{"compound": "beryllium silver iodide BeAg2I4", "space_group": "I-42m, No. 121", "system": "(101)-oriented surface, d_slab = 11.2 Å", "method": "HISS", "electron affinity χ [eV]": 2.8}
{"compound": "SiTe", "space_group": "P-3m1, No. 164", "system": "isolated sheet, 1-layer-thick film", "method": "HSE03+SOC", "remark": "doubtful", "electron affinity χ [eV]": 3.6}
{"compound": "ScSbSeTe2", "space_group": "C2/m, No. 12", "system": "isolated sheet, thickness of 2 layers", "method": "r2SCAN+D3(BJ)", "electron affinity χ [eV]": 4.2}
{"compound": "calcium magnesium oxide Ca2MgO3", "space_group": "P-3m1, No. 164", "system": "(11-20)-oriented surface, d_slab = 8.1 Å", "method": "DFT-LDA", "electron affinity χ [eV]": 1.3}